Relaxed structures from a DFT study of interstitial H near the interface of HfO2 on Ga-terminated GaAs(001)

They can include metastable forms and reference structures, such as a clean host or a free molecule. Learned potentials proposed many of the starting structures, and made any amorphous part.

A periodic cell (As40Ga48H3Hf38O87, charge -1), relaxed in r2SCAN:
216
Lattice="11.3358 0 0 0 11.3358 0 0.2078 -0.655 27.7449" pbc="T T T"
Ga 8.306 0.404 0.234
Ga 5.526 8.341 0.245
Ga 3.344 10.888 0.201
Ga 5.898 2.726 0.393
Ga 11.064 3.074 0.384
Ga 2.505 5.576 0.454
Ga 0.324 8.169 0.523
Ga 8.679 5.584 0.777
As 7.222 9.787 1.531
As 4.361 1.349 1.588
As 4.219 6.897 1.749
As 1.569 9.825 1.662
As 9.93 1.403 1.758
As 1.353 4.087 1.899
As 7.144 4.159 1.933
As 10.115 7.033 2.018
Ga 5.821 11.222 3.028
Ga 0.134 -0.072 3.082
Ga 2.921 2.639 3.149
Ga 5.701 5.606 3.245
Ga 2.857 8.373 3.176
Ga 8.591 8.521 3.197
Ga 8.581 2.741 3.301
Ga 0.113 5.565 3.409
As 3.717 10.486 3.925
As 1.448 1.337 4.61
As 7.171 1.255 4.613
As 4.312 4.115 4.605
As 7.181 7.02 4.611
As 10.057 9.884 4.596
As 9.96 4.163 4.725
As 1.574 6.987 4.731
H 4.843 9.164 5.313
Ga 2.897 -0.092 6.035
Ga 0.058 2.73 6.041
Ga 5.765 2.705 6.012
Ga 0.1 8.425 6.048
Ga 8.616 -0.106 6.055
Ga 2.969 5.53 6.106
Ga 8.543 5.596 6.063
Ga 5.809 8.308 6.149
As 4.369 1.288 7.438
As 10.007 6.994 7.449
As 10.029 1.297 7.497
As 1.517 4.101 7.457
As 7.167 4.125 7.491
As 1.533 9.795 7.503
As 7.223 9.791 7.476
As 4.393 6.9 7.562
Ga 2.98 2.712 8.847
Ga 0.093 5.536 8.819
Ga 0.1 -0.129 8.923
Ga 5.791 -0.123 8.854
Ga 8.612 2.706 8.908
Ga 2.951 8.351 8.917
Ga 8.606 8.395 8.882
Ga 5.773 5.509 8.975
As 1.587 1.313 10.269
As 7.181 1.272 10.318
As 10.035 4.166 10.302
As 1.506 6.881 10.276
As 7.196 7.003 10.329
As 4.389 9.814 10.3
As 9.964 9.797 10.322
As 4.34 4.089 10.354
Ga 0.218 2.774 11.641
Ga 11.369 8.29 11.603
Ga 2.989 -0.087 11.708
Ga 5.779 2.686 11.733
Ga 8.618 5.597 11.717
Ga 8.499 -0.192 11.8
Ga 2.905 5.495 11.765
Ga 5.788 8.432 11.765
As 10.109 1.327 12.913
As 1.525 9.682 12.874
As 7.182 4.202 13.126
As 4.346 6.983 13.082
As 4.392 1.328 13.214
As 9.972 6.989 13.188
As 1.529 4.08 13.275
As 7.075 9.773 13.372
Ga 11.193 10.867 14.075
Ga 8.61 2.62 14.244
Ga 2.786 8.282 14.409
Ga 5.589 5.468 14.498
Ga 0.281 5.803 14.496
Ga 6.014 0.28 14.731
Ga 3.276 2.959 14.662
Ga 8.715 8.477 14.717
O 7.581 1.266 14.917
O 9.842 9.932 14.959
O 1.63 6.969 15.077
O 4.302 4.367 15.329
H 3.322 9.257 15.492
O 0.611 -0.163 15.742
O 9.062 2.962 16.036
O 3.147 1.992 16.189
O 5.946 6.069 16.212
O 11.133 5.403 16.267
O 8.213 7.792 16.399
O 5.861 0.769 16.541
O 10.869 8.07 16.511
O 5.469 9.078 16.816
Hf 1.697 0.882 17.048
Hf 7.862 1.444 17.013
Hf 10.51 10.156 16.956
O 0.778 2.725 17.149
Hf 1.367 6.959 17.138
O 8.794 -0.212 17.203
O 3.439 7.224 17.151
O 3.375 -0.248 17.284
Hf 10.422 3.798 17.284
Hf 4.231 5.231 17.275
Hf 6.407 7.568 17.507
O 2.199 5.104 17.628
O 1.64 8.959 17.751
Hf 3.736 9.215 17.839
Hf 9.703 7.328 17.939
Hf 4.593 1.404 18.005
O 11.401 0.253 18.194
O 4.086 3.469 18.295
O 9.248 5.299 18.294
O 9.213 2.308 18.546
O 6.602 2.051 18.596
O 5.328 6.085 18.724
O 10.302 9.151 18.761
Hf 1.976 3.531 18.871
O 0.19 6.906 18.885
O 7.893 7.83 18.938
O 2.486 1.52 18.981
O 11.269 3.869 19.189
O 5.007 8.5 19.343
O 4.966 0.099 19.433
Hf 0.887 8.969 19.666
Hf 10.59 1.118 19.84
O 2.534 7.34 20.031
O 2.733 10.071 20.003
Hf 9.622 4.706 20.184
Hf 7.661 2.121 20.303
O 8.82 0.442 20.42
O 2.283 4.599 20.567
Hf 4.506 6.764 20.552
O 0.221 10.737 20.655
O 7.714 4.121 20.833
Hf 4.877 10.011 20.81
Hf 7.92 8.055 20.886
O 0.803 1.883 21.03
Hf 2.328 0.448 21.104
O 9.724 2.741 21.068
O 9.272 6.545 21.079
O 5.031 4.763 21.293
O 6.428 6.814 21.347
O 6.763 9.693 21.346
O 11.149 5.08 21.53
Hf 1.436 6.389 21.473
O 0.457 8.185 21.51
O 9.25 9.411 21.63
O 3.505 2.187 21.69
O 6.755 1.174 21.824
O 4.364 8.352 21.96
O 4.126 -0.089 22.189
Hf 3.398 4.07 22.229
Hf 8.082 -0.367 22.296
Hf 11.257 3.116 22.445
Hf 6.674 4.957 22.429
O 3.218 6.223 22.414
Hf 11.078 9.875 22.619
O 1.615 10.78 22.727
O 9.915 0.216 23.137
Hf 10.034 6.312 23.081
O 1.631 3.893 23.205
O 7.97 6.284 23.307
Hf 4.711 1.472 23.382
O 6.358 3.073 23.544
O 9.903 4.242 23.529
O 0.684 6.429 23.501
O 10.112 8.325 23.712
Hf 4.152 7.656 23.851
O 0.355 1.974 24.016
O 5.559 5.657 24.04
O 7.714 10.276 24.126
O 3.907 3.434 24.186
O 4.357 9.772 24.438
O 2.994 1.132 24.497
O 6.052 8.02 24.536
O 2.283 8.318 24.504
Hf 2.425 10.403 24.671
O 5.91 0.715 24.812
O 11.499 10.246 24.756
Hf 1.924 2.939 25.078
Hf 10.568 0.728 25.151
O 3.337 6.16 25.223
O 9.146 2.174 25.279
Hf 7.134 2.369 25.306
O 9.61 6.283 25.257
Hf 7.392 6.541 25.275
Hf 6.174 9.863 25.303
Hf 1.384 6.59 25.397
O 7.759 4.408 25.482
Hf 9.85 4.26 25.565
O 0.606 4.584 25.554
Hf 9.868 8.83 25.6
Hf 4.741 4.729 25.689
O 7.977 8.355 26.12
O 0.513 1.818 26.456
O 11.383 7.909 26.482
O 9.584 10.702 26.47
O 5.735 3.103 26.594
O 3.084 3.902 26.646
O 2.479 10.648 26.58
O 5.854 6.259 26.681
O 7.32 0.967 27.176
O 5.09 9.28 27.16
H 8.245 5.903 27.471
O 1.732 6.311 27.494
O 10.027 3.742 27.566

A periodic cell (As40Ga48H3Hf38O87, charge -1), relaxed in r2SCAN:
216
Lattice="11.3358 0 0 0 11.3358 0 0.2078 -0.655 27.7449" pbc="T T T"
Ga 8.3 0.387 0.227
Ga 5.518 8.332 0.245
Ga 3.363 10.876 0.204
Ga 5.927 2.708 0.448
Ga 11.069 3.057 0.387
Ga 2.506 5.549 0.445
Ga 0.393 8.162 0.58
Ga 8.691 5.59 0.782
As 7.21 9.832 1.497
As 4.352 1.299 1.651
As 9.947 1.373 1.749
As 4.182 6.872 1.704
As 1.673 9.827 1.754
As 1.358 4.071 1.901
As 7.19 4.139 1.959
As 10.146 7.025 2.026
Ga 8.657 8.597 3.116
Ga 5.813 11.188 3.075
Ga 0.142 11.257 3.098
Ga 2.929 2.662 3.169
Ga 5.647 5.546 3.175
Ga 2.919 8.338 3.239
Ga 8.642 2.722 3.327
H 5.894 8.323 3.33
Ga 0.102 5.516 3.432
As 6.858 7.361 4.252
As 1.504 1.294 4.603
As 7.168 1.267 4.613
As 4.327 4.103 4.626
As 4.336 9.843 4.556
As 10.082 9.881 4.609
As 1.547 6.976 4.731
As 9.97 4.143 4.782
Ga 8.373 5.741 5.851
Ga 2.916 -0.123 6.005
Ga 8.621 -0.09 6.039
Ga 0.108 2.703 6.048
Ga 5.795 2.721 6.06
Ga 2.963 5.542 6.089
Ga 0.083 8.399 6.091
Ga 5.702 8.482 6.071
As 4.353 1.289 7.423
As 9.967 6.941 7.411
As 10.033 1.303 7.491
As 1.531 4.112 7.458
As 7.22 4.159 7.468
As 4.384 6.97 7.496
As 1.522 9.812 7.493
As 7.204 9.818 7.453
Ga 2.984 2.722 8.845
Ga 0.081 5.558 8.803
Ga 8.608 8.37 8.838
Ga 0.091 -0.121 8.921
Ga 5.779 -0.099 8.857
Ga 8.599 2.721 8.898
Ga 5.799 5.538 8.909
Ga 2.937 8.374 8.912
As 1.584 1.324 10.264
As 7.186 1.278 10.319
As 4.351 4.131 10.314
As 10.038 4.172 10.291
As 1.508 6.886 10.268
As 7.191 7.016 10.314
As 4.386 9.823 10.296
As 9.941 9.795 10.295
Ga 0.214 2.784 11.638
Ga 11.36 8.297 11.584
Ga 2.984 -0.076 11.704
Ga 5.784 2.718 11.707
Ga 8.618 5.605 11.701
Ga 8.489 -0.198 11.794
Ga 2.91 5.505 11.754
Ga 5.786 8.438 11.759
As 10.103 1.329 12.903
As 1.515 9.69 12.864
As 7.186 4.214 13.123
As 4.346 6.988 13.079
As 4.395 1.355 13.193
As 9.969 6.997 13.18
As 1.53 4.091 13.27
As 7.068 9.777 13.374
Ga 11.185 10.872 14.074
Ga 8.613 2.626 14.24
Ga 2.78 8.288 14.399
Ga 5.589 5.474 14.498
Ga 0.278 5.81 14.494
Ga 6.012 0.299 14.716
Ga 3.274 2.967 14.658
Ga 8.709 8.481 14.714
O 7.583 1.274 14.916
O 9.836 9.936 14.961
O 1.631 6.972 15.078
O 4.302 4.372 15.331
H 3.315 9.258 15.488
O 0.604 -0.159 15.743
O 9.064 2.964 16.037
O 3.142 1.994 16.182
O 5.947 6.071 16.215
O 11.128 5.41 16.269
O 8.216 7.793 16.4
O 5.854 0.782 16.529
O 10.876 8.078 16.511
O 5.473 9.082 16.826
Hf 1.693 0.886 17.045
Hf 7.857 1.449 17.012
Hf 10.504 10.161 16.957
Hf 1.375 6.965 17.137
O 8.789 -0.207 17.206
O 0.778 2.731 17.152
O 3.445 7.228 17.16
O 3.369 -0.246 17.276
Hf 10.421 3.803 17.286
Hf 4.232 5.232 17.277
Hf 6.409 7.566 17.51
O 2.2 5.108 17.631
O 1.648 8.96 17.762
Hf 3.744 9.223 17.849
Hf 9.709 7.327 17.933
Hf 4.589 1.399 18
O 11.397 0.256 18.197
O 4.085 3.467 18.294
O 9.251 5.3 18.301
O 6.596 2.042 18.602
O 9.208 2.312 18.552
O 5.332 6.078 18.731
O 10.301 9.15 18.762
Hf 1.978 3.532 18.871
O 0.193 6.909 18.886
O 7.898 7.82 18.939
O 2.485 1.52 18.982
O 11.27 3.867 19.195
O 4.965 0.065 19.407
O 5.009 8.489 19.352
Hf 0.884 8.962 19.671
Hf 10.593 1.118 19.843
O 2.539 7.333 20.046
O 2.732 10.066 20.015
Hf 9.623 4.706 20.191
Hf 7.662 2.121 20.303
O 8.824 0.442 20.424
O 2.287 4.594 20.575
Hf 4.512 6.758 20.558
O 0.221 10.733 20.663
O 7.715 4.118 20.842
Hf 4.876 10.004 20.813
Hf 7.921 8.05 20.885
O 0.804 1.876 21.04
Hf 2.324 0.439 21.117
O 9.727 2.741 21.074
O 9.27 6.54 21.096
O 5.037 4.756 21.304
O 6.768 9.693 21.333
O 6.435 6.808 21.362
O 11.152 5.081 21.538
Hf 1.443 6.385 21.485
O 0.455 8.178 21.52
O 9.252 9.399 21.641
O 3.503 2.179 21.699
O 6.753 1.176 21.826
O 4.371 8.346 21.971
O 4.133 -0.091 22.189
Hf 3.401 4.062 22.234
Hf 8.081 -0.369 22.291
Hf 11.26 3.118 22.447
Hf 6.678 4.951 22.443
O 3.224 6.216 22.426
Hf 11.079 9.865 22.629
O 1.62 10.765 22.739
O 9.913 0.201 23.149
Hf 10.039 6.31 23.091
O 1.635 3.89 23.211
O 7.977 6.272 23.331
Hf 4.716 1.467 23.393
O 9.906 4.242 23.539
O 0.688 6.425 23.517
O 6.363 3.067 23.572
O 10.12 8.322 23.736
Hf 4.153 7.646 23.86
O 0.349 1.971 24.016
O 5.557 5.648 24.05
O 7.682 10.282 24.11
O 3.911 3.42 24.192
O 4.353 9.769 24.441
O 2.991 1.12 24.506
O 2.287 8.308 24.528
O 6.048 8.01 24.554
Hf 2.421 10.397 24.689
O 5.898 0.717 24.841
O 11.508 10.24 24.77
Hf 10.563 0.722 25.149
Hf 1.924 2.929 25.079
O 3.333 6.142 25.236
O 9.142 2.168 25.292
Hf 7.13 2.366 25.342
O 9.632 6.282 25.283
Hf 7.399 6.538 25.292
Hf 6.168 9.861 25.303
Hf 1.384 6.585 25.416
O 7.762 4.404 25.512
Hf 9.859 4.252 25.574
O 0.609 4.575 25.562
Hf 9.894 8.814 25.63
Hf 4.743 4.714 25.699
O 7.991 8.352 26.123
O 0.512 1.809 26.455
O 9.577 10.696 26.46
O 3.08 3.875 26.642
O 11.413 7.937 26.555
O 2.475 10.635 26.607
O 5.729 3.09 26.65
O 5.856 6.249 26.683
O 7.324 0.976 27.192
O 5.081 9.277 27.159
H 8.237 5.912 27.493
O 1.728 6.288 27.5
O 10.035 3.737 27.578

A periodic cell (As40Ga48H3Hf38O87, net moment 1 μB), relaxed in r2SCAN:
216
Lattice="11.3358 0 0 0 11.3358 0 0.2078 -0.655 27.7449" pbc="T T T"
Ga 8.304 0.391 0.228
Ga 5.517 8.334 0.229
Ga 3.348 10.881 0.171
Ga 5.908 2.723 0.4
Ga 11.059 3.074 0.369
Ga 2.507 5.572 0.441
Ga 0.345 8.17 0.535
Ga 8.674 5.592 0.765
As 7.192 9.794 1.533
As 4.321 1.35 1.582
As 9.928 1.4 1.747
As 4.211 6.902 1.745
As 1.595 9.851 1.68
As 1.343 4.095 1.888
As 7.144 4.164 1.933
As 10.11 7.046 2.01
Ga 5.801 -0.057 2.976
Ga 0.107 -0.072 3.077
Ga 2.912 2.679 3.144
Ga 5.691 5.607 3.237
Ga 2.818 8.356 3.151
Ga 8.583 8.534 3.187
Ga 8.579 2.735 3.292
Ga 0.101 5.566 3.397
As 4.052 10.137 4.247
As 1.454 1.333 4.575
As 7.15 1.258 4.6
As 4.312 4.121 4.601
As 7.215 6.986 4.593
As 10.051 9.881 4.591
As 9.981 4.134 4.716
As 1.553 6.989 4.727
H 4.998 9.158 5.27
Ga 2.847 -0.054 6.015
Ga 8.612 -0.101 6.036
Ga 5.762 2.713 6.012
Ga 0.079 2.714 6.05
Ga 2.96 5.531 6.089
Ga 8.567 5.564 6.062
Ga 0.084 8.423 6.051
Ga 5.939 8.2 6.245
As 4.356 1.285 7.415
As 10.002 6.988 7.448
As 10.024 1.296 7.486
As 1.522 4.104 7.453
As 7.164 4.125 7.487
As 1.523 9.803 7.482
As 7.245 9.81 7.495
As 4.371 6.897 7.561
Ga 2.977 2.709 8.846
Ga 0.09 5.535 8.821
Ga 0.094 -0.125 8.922
Ga 5.771 -0.12 8.856
Ga 8.61 2.707 8.907
Ga 2.944 8.373 8.919
Ga 8.617 8.389 8.899
Ga 5.772 5.508 8.979
As 1.582 1.314 10.265
As 7.177 1.272 10.308
As 4.339 4.084 10.348
As 10.032 4.166 10.297
As 1.506 6.885 10.265
As 7.192 7.004 10.327
As 4.384 9.818 10.302
As 9.972 9.797 10.325
Ga 0.213 2.775 11.643
Ga 11.374 8.289 11.607
Ga 2.982 -0.083 11.714
Ga 5.78 2.683 11.735
Ga 8.615 5.596 11.719
Ga 8.495 -0.192 11.799
Ga 2.903 5.495 11.761
Ga 5.786 8.433 11.769
As 10.104 1.327 12.908
As 1.525 9.683 12.876
As 7.18 4.2 13.123
As 4.342 6.981 13.076
As 4.39 1.329 13.212
As 9.971 6.989 13.182
As 1.526 4.084 13.268
As 7.072 9.775 13.368
Ga 11.19 10.868 14.075
Ga 8.607 2.617 14.244
Ga 2.787 8.28 14.412
Ga 5.585 5.466 14.495
Ga 0.278 5.804 14.496
Ga 6.009 0.28 14.736
Ga 3.271 2.961 14.66
Ga 8.716 8.479 14.714
O 7.575 1.266 14.914
O 9.837 9.936 14.953
O 1.628 6.97 15.072
O 4.295 4.37 15.323
H 3.328 9.263 15.484
O 0.607 -0.16 15.74
O 9.06 2.96 16.032
O 3.141 1.99 16.182
O 5.942 6.07 16.205
O 11.128 5.405 16.264
O 8.211 7.79 16.389
O 5.857 0.77 16.543
O 10.867 8.074 16.505
O 5.465 9.081 16.813
Hf 1.694 0.882 17.048
Hf 7.858 1.446 17.013
Hf 10.505 10.16 16.956
O 0.776 2.728 17.149
Hf 1.365 6.962 17.136
O 3.435 7.227 17.145
O 8.788 -0.212 17.201
O 3.373 -0.245 17.29
Hf 10.418 3.799 17.283
Hf 4.227 5.234 17.273
Hf 6.406 7.569 17.498
O 2.196 5.108 17.625
O 1.637 8.962 17.751
Hf 3.733 9.215 17.839
Hf 9.702 7.328 17.931
Hf 4.589 1.409 18.008
O 11.395 0.255 18.194
O 4.081 3.471 18.292
O 9.246 5.301 18.292
O 9.209 2.31 18.546
O 6.598 2.053 18.596
O 5.324 6.092 18.721
O 10.297 9.151 18.758
Hf 1.971 3.534 18.866
O 0.187 6.909 18.882
O 7.891 7.831 18.928
O 2.479 1.524 18.983
O 11.265 3.87 19.19
O 5.005 8.507 19.344
O 4.954 0.117 19.45
Hf 0.881 8.97 19.663
Hf 10.587 1.122 19.839
O 2.535 7.34 20.031
O 2.73 10.071 20.005
Hf 9.62 4.711 20.182
Hf 7.655 2.126 20.302
O 8.816 0.448 20.422
Hf 4.506 6.77 20.548
O 2.277 4.598 20.569
O 0.217 10.739 20.655
O 7.711 4.126 20.831
Hf 4.872 10.015 20.81
Hf 7.919 8.064 20.874
O 0.8 1.882 21.035
Hf 2.327 0.45 21.1
O 9.721 2.747 21.069
O 9.266 6.549 21.082
O 5.028 4.77 21.291
O 6.431 6.82 21.347
O 6.762 9.7 21.341
O 11.147 5.087 21.532
Hf 1.438 6.393 21.472
O 0.453 8.186 21.512
O 9.249 9.414 21.629
O 3.507 2.186 21.692
O 6.75 1.182 21.83
O 4.366 8.354 21.965
O 4.119 -0.093 22.198
Hf 3.395 4.072 22.222
Hf 8.078 -0.361 22.289
Hf 11.256 3.122 22.44
Hf 6.675 4.969 22.42
O 3.217 6.225 22.417
Hf 11.074 9.875 22.616
O 1.609 10.783 22.73
O 9.912 0.219 23.139
Hf 10.033 6.319 23.076
O 1.632 3.895 23.208
O 7.973 6.282 23.316
Hf 4.711 1.472 23.378
O 9.903 4.248 23.533
O 0.682 6.431 23.508
O 6.361 3.085 23.554
O 10.109 8.326 23.716
Hf 4.156 7.655 23.851
O 0.347 1.983 24.019
O 5.558 5.666 24.039
O 7.712 10.279 24.12
O 3.907 3.434 24.185
O 4.358 9.775 24.447
O 2.992 1.133 24.503
O 6.054 8.023 24.541
O 2.287 8.317 24.507
Hf 2.425 10.405 24.661
O 5.912 0.722 24.815
O 11.494 10.243 24.758
Hf 10.561 0.726 25.139
Hf 1.922 2.938 25.072
O 3.336 6.153 25.227
O 9.141 2.175 25.291
Hf 7.133 2.377 25.302
O 9.613 6.294 25.272
Hf 7.394 6.546 25.276
Hf 6.182 9.87 25.296
Hf 1.387 6.594 25.395
O 7.758 4.415 25.5
Hf 9.854 4.266 25.561
O 0.608 4.589 25.567
Hf 9.874 8.823 25.605
Hf 4.744 4.722 25.676
O 7.976 8.362 26.131
O 0.512 1.816 26.454
O 11.395 7.923 26.51
O 9.581 10.697 26.472
O 5.733 3.094 26.61
O 3.091 3.897 26.649
O 2.456 10.642 26.583
O 5.85 6.259 26.684
O 7.304 0.946 27.194
O 5.082 9.282 27.166
H 8.224 5.923 27.487
O 1.751 6.325 27.505
O 10.023 3.747 27.57

A periodic cell (As40Ga48H3Hf38O87, net moment 1 μB), relaxed in r2SCAN:
216
Lattice="11.3358 0 0 0 11.3358 0 0.2078 -0.655 27.7449" pbc="T T T"
Ga 8.335 0.38 0.215
Ga 5.508 8.263 0.212
Ga 3.361 10.83 0.177
Ga 5.931 2.696 0.42
Ga 11.069 3.06 0.373
Ga 2.515 5.536 0.452
Ga 0.416 8.163 0.569
Ga 8.691 5.585 0.759
As 7.358 9.595 1.344
As 4.269 1.352 1.544
As 9.934 1.385 1.757
As 4.203 6.88 1.757
As 1.667 9.839 1.757
As 1.333 4.084 1.909
As 7.151 4.168 1.932
As 10.148 7.024 2.002
H 6.385 10.337 2.245
Ga 0.121 -0.074 3.102
Ga 2.915 2.671 3.17
Ga 5.688 5.603 3.239
Ga 2.891 8.347 3.24
Ga 8.625 8.479 3.192
Ga 8.594 2.757 3.288
Ga 0.107 5.559 3.409
Ga 5.118 0.556 3.716
As 1.491 1.291 4.606
As 4.311 4.133 4.62
As 7.161 7.035 4.59
As 4.311 9.771 4.633
As 10.041 9.884 4.595
As 7.215 1.332 4.681
As 9.976 4.151 4.733
As 1.534 6.99 4.743
Ga 8.626 -0.09 6.072
Ga 0.09 2.705 6.061
Ga 5.778 2.761 6.062
Ga 2.955 5.558 6.097
Ga 8.536 5.602 6.07
Ga 0.072 8.435 6.064
Ga 5.764 8.414 6.052
Ga 2.885 11.184 6.053
As 4.335 1.31 7.417
As 7.172 9.836 7.448
As 10.018 1.324 7.512
As 1.513 4.125 7.454
As 7.151 4.19 7.528
As 4.359 6.999 7.501
As 9.979 7.01 7.452
As 1.465 9.823 7.531
Ga 2.962 2.731 8.848
Ga 0.072 5.553 8.821
Ga 5.748 -0.078 8.857
Ga 8.594 2.745 8.92
Ga 2.912 8.397 8.922
Ga 8.558 8.415 8.865
Ga 11.399 -0.094 8.96
Ga 5.749 5.605 8.957
As 1.571 1.342 10.278
As 7.161 1.302 10.311
As 4.324 4.144 10.319
As 10.023 4.19 10.308
As 1.485 6.903 10.268
As 7.172 7.047 10.34
As 4.365 9.844 10.299
As 9.914 9.817 10.312
Ga 11.338 8.313 11.591
Ga 2.97 -0.059 11.717
Ga 5.762 2.734 11.714
Ga 0.201 2.797 11.653
Ga 8.6 5.623 11.717
Ga 8.467 -0.167 11.806
Ga 2.882 5.516 11.761
Ga 5.761 8.467 11.774
As 10.088 1.345 12.911
As 1.5 9.701 12.861
As 7.169 4.226 13.122
As 4.325 7.002 13.073
As 4.381 1.367 13.197
As 9.954 7.013 13.183
As 1.512 4.104 13.277
As 7.048 9.801 13.377
Ga 11.173 10.883 14.074
Ga 8.595 2.64 14.246
Ga 2.766 8.301 14.401
Ga 5.571 5.488 14.491
Ga 0.261 5.824 14.498
Ga 5.994 0.312 14.727
Ga 3.26 2.977 14.662
Ga 8.695 8.499 14.712
O 7.565 1.288 14.916
O 9.822 9.949 14.955
O 1.622 6.979 15.07
O 4.289 4.384 15.323
H 3.31 9.275 15.478
O 0.6 -0.159 15.738
O 9.054 2.972 16.037
O 3.137 1.994 16.177
O 5.938 6.082 16.203
O 11.116 5.419 16.269
O 8.207 7.801 16.389
O 5.848 0.783 16.539
O 10.871 8.085 16.499
O 5.463 9.091 16.826
Hf 1.692 0.884 17.04
Hf 7.852 1.453 17.014
Hf 10.497 10.164 16.955
O 0.775 2.731 17.142
Hf 1.372 6.968 17.131
O 8.782 -0.204 17.203
O 3.441 7.234 17.153
O 3.369 -0.244 17.284
Hf 10.418 3.801 17.283
Hf 4.229 5.239 17.272
Hf 6.403 7.575 17.503
O 2.197 5.111 17.62
O 1.641 8.962 17.756
Hf 9.706 7.322 17.917
Hf 3.734 9.224 17.856
Hf 4.585 1.405 18.011
O 11.394 0.256 18.191
O 4.083 3.471 18.287
O 9.252 5.298 18.298
O 6.595 2.041 18.606
O 9.207 2.313 18.552
O 5.332 6.084 18.723
O 10.294 9.146 18.754
Hf 1.977 3.533 18.858
O 0.192 6.912 18.876
O 7.899 7.816 18.926
O 2.479 1.522 18.978
O 11.272 3.863 19.191
O 5.016 8.494 19.35
O 4.946 0.095 19.442
Hf 0.876 8.955 19.662
Hf 10.596 1.116 19.841
O 2.547 7.321 20.037
O 2.735 10.053 20.004
Hf 9.629 4.702 20.185
Hf 7.663 2.117 20.303
O 8.826 0.44 20.422
O 2.286 4.58 20.572
Hf 4.519 6.757 20.551
O 0.223 10.725 20.654
O 7.722 4.114 20.835
Hf 4.884 10 20.815
Hf 7.933 8.05 20.871
O 0.809 1.863 21.04
Hf 2.335 0.431 21.101
O 9.735 2.738 21.073
O 9.277 6.536 21.09
O 5.043 4.753 21.291
O 6.776 9.689 21.328
O 6.446 6.807 21.355
O 11.161 5.077 21.534
Hf 1.456 6.38 21.48
O 0.463 8.168 21.514
O 9.26 9.399 21.63
O 3.517 2.164 21.694
O 6.756 1.169 21.831
O 4.382 8.34 21.971
O 4.128 -0.112 22.204
Hf 3.409 4.051 22.218
Hf 8.088 -0.374 22.285
Hf 11.275 3.113 22.438
Hf 6.687 4.957 22.423
O 3.235 6.206 22.42
Hf 11.086 9.859 22.616
O 1.621 10.764 22.73
O 9.92 0.197 23.147
Hf 10.053 6.303 23.08
O 1.649 3.881 23.212
O 7.992 6.262 23.327
Hf 4.722 1.451 23.385
O 9.919 4.231 23.534
O 0.7 6.413 23.517
O 6.375 3.07 23.565
O 10.128 8.31 23.719
Hf 4.175 7.629 23.855
O 0.359 1.97 24.019
O 5.567 5.646 24.036
O 7.695 10.266 24.106
O 3.919 3.405 24.185
O 3.002 1.106 24.515
O 2.307 8.291 24.509
O 4.375 9.756 24.455
O 6.065 7.997 24.568
Hf 2.439 10.38 24.665
O 5.919 0.71 24.828
O 11.514 10.222 24.759
Hf 10.578 0.708 25.137
Hf 1.936 2.917 25.076
O 3.352 6.124 25.231
O 9.155 2.15 25.297
Hf 7.147 2.358 25.308
O 9.649 6.274 25.277
Hf 7.42 6.524 25.281
Hf 6.193 9.852 25.303
Hf 1.407 6.572 25.406
O 7.782 4.396 25.504
Hf 9.876 4.243 25.56
O 0.629 4.569 25.575
Hf 9.921 8.796 25.613
Hf 4.758 4.687 25.673
O 8.02 8.34 26.113
O 0.525 1.799 26.458
O 11.436 7.916 26.547
O 9.603 10.677 26.464
O 5.754 3.069 26.623
O 2.459 10.577 26.591
O 3.107 3.868 26.655
O 5.868 6.21 26.677
O 7.315 0.916 27.204
O 5.097 9.239 27.186
H 8.247 5.922 27.482
O 1.784 6.305 27.512
O 10.028 3.727 27.57
